We ran PBEsol on Ru2GaAl (P4/mmm) and found that its formation energy is -0.5 eV/atom.
When LiCaScF6 (P-6) is calculated with HSE06, the elastic constant C13 is 66.05 GPa, the elastic constant C33 is 155.9 GPa, the elastic constant C44 is 52.17 GPa, the Poisson's ratio (Hill average) is 0.302, the longitudinal speed of sound in a polycrystal is 6.504 km/s and the transverse speed of sound in a polycrystal is 3.464 km/s.
We ran r2SCAN on Pd (Fm-3m) and found that its density of states within about 0.2 eV of the Fermi level is 2.146 states/eV per atom, its mean Fermi velocity is 2.938 10⁵ m/s, its Drude plasma energy (mean over directions) is 7.285 eV and its resistivity times mean free path, ρλ (mean over directions) is 4.490 10⁻¹⁶ Ω m². When it is measured, the plasma energy is 6.5 eV (crystalline, Drude fit).
When SrYGa4 (I-4m2) is calculated with SevenNet-0 (machine-learned potential), the volume is 23 Å³/atom.
When Y2ScInN4 (Pmmm) is calculated with PET-MAD-S 1.6 (machine-learned potential), the bulk modulus is 171 GPa.
We ran evGW@r2SCAN on In2Al3As2Sb3 (R3m) (remark: doubtful: the result may have an error that comes from the set-up or the analysis) and found that its calculated band gap is 1.1 eV.
When Zr2Ti3Ir (R-3m) is calculated with PBEsol, the elastic constant C33 is 257.4 GPa, the elastic constant C44 is 53.66 GPa, the Drude plasma energy (mean over directions) is 3.065 eV, the Drude plasma energy (in the basal plane) is 2.875 eV, the Drude plasma energy (along c) is 3.413 eV and the resistivity times mean free path, ρλ (mean over directions) is 15.13 10⁻¹⁶ Ω m².
We ran optPBE-vdW on NiAs-type niobium(II) sulfide and found that its density of states within about 0.4 eV of the Fermi level is 0.652 states/eV per atom.
When BeNbOsGa (F-43m) is calculated with MN15-L, the hole mass (harmonic mean over directions) is 0.367 m_e.
We ran PBEsol on LiCuP2 (C2/m) and found that its lowest optical phonon at the zone centre (negative if imaginary) is 83.68 cm⁻¹.
When TiAgB (Cmcm) (-2.4% biaxial strain in the (100) plane) is calculated with AM05, the calculated band gap is 0.0 eV.
When Hf2Pt2GeSn (R3m) is calculated with r2SCAN, the formation energy is -1.1 eV/atom.
When Sr2AuAs (R-3m) is calculated with PBEsol (remark: without LO-TO splitting), the highest zone-center phonon is 150 cm-1.
When TiCu2Sn (P4/mmm) (using the TiCu2Ge cell parameters) is calculated with r2SCAN, the mean distance to the nearest neighbour is 2.607 Å and the mean distance from the Sn site to its 12 nearest neighbours is 2.682 Å.
When TiMoGe4 (C2/m) is calculated with PBEsol, the density of states within about 0.2 eV of the Fermi level is 0.350 states/eV per atom, the Drude plasma energy (mean over directions) is 4.625 eV and the resistivity times mean free path, ρλ (mean over directions) is 14.69 10⁻¹⁶ Ω m².
When Co4GaSn3 (Pmmm) is calculated with r2SCAN+rVV10, the formation energy is 0.1 eV/atom.
We ran r2SCAN on In2GeO (R-3m) and found that its density is 6.721 g/cm³, its mean distance to the nearest neighbour is 2.505 Å, its lattice constant a is 3.219 Å, its lattice constant c is 52.56 Å and its mean distance from the Ge site to its 6 nearest neighbours is 3.116 Å.
When RbK3SeSO6 (P3m1) is calculated with r2SCAN (remark: doubtful: the cell and its end members may not have kept one structure), the energy of mixing from K4SeSO6 and Rb4SeSO6 in the P3m1 structure is 23.69 meV/atom.
We ran HSE06 on Zr4CuGa (I422) and found that its volume is 20 Å³/atom.
We ran HSE06 on Al2WMo (P4mm) and found that its calculated band gap is 0.0 eV.
We ran r2SCAN on Be4CdZn3Te8 (P3m1) (remark: without LO-TO splitting) and found that its highest zone-center phonon is 483 cm-1.
We ran r2SCAN+SOC on MoCu2 (R-3m) and found that its calculated band gap is 0.0 eV.
When KMgAgTe2 (I-4m2) is calculated with HSE06 (remark: doubtful), the hole mass (harmonic mean over directions) is 0.731 m_e.
We ran HSE12s on HfTaPt10 (C2/m) and found that its volume is 16 Å³/atom.